1. one Cu atom on free-standing pristine graphene sheet under 2% biaxial tension: rev-vdW-DF2 on r²SCAN+rVV10 geometries (remark: the same calculation in r2SCAN+rVV10 missed its lab check) E_ads at the most favorable site, referenced to the isolated atom, positive for binding 0.44 eV, relative energy of the permeation transition state (reference: isolated atom) 7.73 eV
2. polar orthorhombic (Pca21) Hf0.5Zr0.5O2 with Al on 18.8% of the cation sites and compensating vacancies on 4.69% of the O sites, 0 GPa, Hf13Zr13Al6O61 quasirandom supercell, single configuration, single domain, 1-axis on the long axis, 3-axis on the polarization vector as defined from cubic fluorite: r²SCAN+rVV10 (remark: not checked against measurements) piezo coefficient d33 -4.0 pm/V, piezo coefficient d31 -0.7 pm/V, piezo coefficient d32 -1.2 pm/V, piezo coefficient d15 -0.2 pm/V, piezo coefficient d24 5.3 pm/V, d33,f of a substrate-clamped film along the c axis -4.65 pm/V
3. B2 ruthenium aluminide, Ge substituting for Al: DFT (PBEsol) (remark: not checked against measurements) change in defect formation energy at -1.5% volumetric strain under hydrostatic deformation 1 meV, change in defect formation energy at +1.5% volumetric strain under hydrostatic deformation 0 meV, formation energy shift under -2% in-plane biaxial strain on (001) 12 meV, formation energy shift under +2% in-plane biaxial strain on (001) 12 meV, formation energy change ΔE_form (uniaxial stress ∥ [100], -1% strain) 1 meV, formation energy change ΔE_form (uniaxial stress ∥ [100], +1% strain) 1 meV
4. alpha-quartz silica, F substituting for O, overall spin moment 1 μB when the defect charge is 0, 0 μB when it is -1, metastable arrangement when it is 0: DD-r²SCAN (remark: one charge is never the lowest (negative U); it has rearranged away from the named sites) mass-weighted structural difference ΔQ = (Σ m_i ΔR_i²)^½ between charge states 0 and -1 8.52 amu^½ Å, largest single-atom relaxation between charge states 0 and -1 0.92 Å
5. NiAl (Pm-3m), free-standing 3.04 nm thick (110) film, 15 atomic layers, with 8.6 H atoms/nm² adsorbed in an ordered layer on the top face: PBEsol on rescaled r²SCAN geometries (remark: not checked against measurements) adsorption energy per H atom relative to ½ H2 (negative = bound, no ZPE) -0.51 eV
6. gaseous [Mg(OEt)2]2: PBE0-D3(BJ) molecular dipole moment 0.32 D, ε_HOMO -6.63 eV, computed HOMO/LUMO gap, ΔE_H-L 5.82 eV, zero-point vibrational energy (ZPVE) 739.9 kJ/mol, S⦵(298 K) 655 J/(mol K), harmonic frequency of the mode with the highest IR intensity 1273 cm-1
7. gaseous ReI5, name: rhenium pentaiodide: B2GP-PLYP-D3(BJ)//ωB97X-D3(BJ) (remark: not checked against measurements; probably a little low, as the bonds to iodine come out too short) vertical EA 2.88 eV
8. oxygen-vacancy–hydrogen complex near the amorphous SiO2/amorphous InGaZnO4 interface (model no. 2), depth in a-InGaZnO4 = 1.2 Å, relative to interface 1: DFT (r2SCAN) (remark: one site in one model; shallow levels aren't counted; the passivant doesn't stay bonded at the defect; the defect moves or rebonds away from this site; its depth differs with its charge) stable charge state across the a-InGaZnO4 band gap 3 e
9. germanium (Fd-3m), triaxial tension, σ_1 = σ_2 = σ_3: DFT (r2SCAN) relative volume change at 12% mean linear strain 40.5 %, relative volume change at 14% mean linear strain 48.2 %, relative volume change at 16% mean linear strain 56.1 %, relative volume change at 18% mean linear strain 64.3 %, relative volume change at 20% mean linear strain 72.8 %
10. amorphous InGaZnO4 with a low mass density of 5.53 g cm⁻³, O atom (of a hydroxyl; neighbours In at 2.10 Å (which has 5 O), In at 2.10 Å (6 O); H at 0.990 Å; 0.99 Å from the defect) at interstitial H (charge +1; as a hydroxyl; nearest metals Ga at 2.5 Å, In at 2.7 Å, In at 2.7 Å, In at 2.8 Å and Zn at 3.1 Å): r²SCAN ΔSCF (remark: a learned potential made the glass; without the cell's charged background, about 0.2 eV higher per unit of positive charge) ΔBE(O 1s) relative to the O mean in the defect-free film 0.87 eV
11. clean (010) face of orthorhombic NiSi (Pnma, shortest axis b), N atom (in N2; bonded to N, and to Ni of the surface) of reacted N2O (split into N2 (on Ni) and O (on Si)), at a coverage of 0.89/nm²: PBEsol ΔSCF on r²SCAN+rVV10 geometries (remark: its lab check passed, but had no case like this; the thin slab distorts; the surface is metastable, as it has a lower form; other products may be lower) N 1s binding energy (referenced to the Fermi level, calibrated to one measured line) 400.45 eV
12. bare Cu(111), reaction HfI4 → HfI3* + I*, 0.88 nm² cell, gas at 10 Pa: transition-state theory on rev-vdW-DF2//r²SCAN+rVV10 (remark: this method missed its lab check on sticking probabilities; the product can fall back, so it assumes a further step that takes 1 s) log10 of net reaction events per site per second at 150 °C, disregarding competing reactions 0.0, log10 of net reaction events per site per second at 250 °C, disregarding competing reactions 0.1, log10 of net reaction events per site per second at 350 °C, disregarding competing reactions 0.1, log10 of net reaction events per site per second at 450 °C, disregarding competing reactions 0.0